| compound | symmetry | case | functional | frequency below which heat is carried in 100 nm grains (50%) [cm-1] | frequency below which heat is carried in 100 nm grains (90%) [cm-1] |
|---|---|---|---|---|---|
| BaTiGe2O7 | C2 | at 600 K | DFT (r2SCAN) | 83 | 347 |